DFT results

Calculations on the (001) surface of TcNi2B2 (Pmmm) (no spin) with r²SCAN yield a surface energy of 2.2 J/m².
With r²SCAN, we obtain for the NaLi3S2(01-11) surface (P-3m1) a surface energy of 0.2 J/m².
With r²SCAN, we obtain for the Ca2MgS3(1 3 1) surface (C2/m) a surface energy of 0.5 J/m².
Calculations on the (131) surface of CaLa2Fe3C6 (Amm2) with r²SCAN yield a surface energy of 1.3 J/m².
Calculations on the (211) surface of fluorite-type SrCl2 (Fm-3m) with r²SCAN yield a surface energy of 0.3 J/m².
Calculations on the Ga2O3(1 0 0) surface (Im-3m) with r²SCAN (remark: may be polar) yield a surface energy of 0.7 J/m².
Calculations on the BaMoO3(10-17) surface (R-3m) with r²SCAN yield a surface energy of 1.2 J/m².
With r²SCAN, we obtain for the K3BAs2(1 1 1) surface (P42/mnm) a surface energy of 0.1 J/m².